## RuO(OH) on Ru(10-11)
RPBE//rev-vdW-DF2 results
remark: the same calculation in rev-vdW-DF2 missed its lab check
formation energy (against Ru(s), H2O(g) and H2(g)): 0.20 eV

## Mo(CH2CHCH2)Cp adsorbed on Mo(321)
RPBE//rev-vdW-DF2 results
remark: the same calculation in rev-vdW-DF2 missed its lab check
formation energy (against Mo(s), CH4(g) and H2(g)): 8.11 eV